First-principles data

Crystal; Space group; System; Functional; Remark; Result
monoclinic PdAu; No. 12; neutral oxygen interstitial, calculated in a cell of 36 atoms; r2SCAN; -; largest host-atom relaxation distance 0.344 angstrom
tetragonal KRbZrCl4Br2; No. 82; -; r2SCAN; doubtful; hole conductivity effective mass (directional harmonic mean) 2.250 m_e
monoclinic Ti4InGa; No. 12; (100) surface, 13.5 Å slab; r2SCAN; -; surface formation energy 2.34 J/m²
brownmillerite-type Ca2Al2O5; -; palladium incorporated on the aluminum sublattice (4-fold site), substitution level 1/8; r2SCAN; -; substitution energy 8.93 eV